PBEsol gives LiNa₂Se₃ [Cm] a lowest q = 0 optical phonon frequency ν_opt (minus sign if imaginary) of 34.94 cm^-1. HSE06 predicts that PtAu3 [P-6m2] (remark: doubtful: it includes the strain energy of another functional's geometry) has an E_form of 0.02 eV per atom.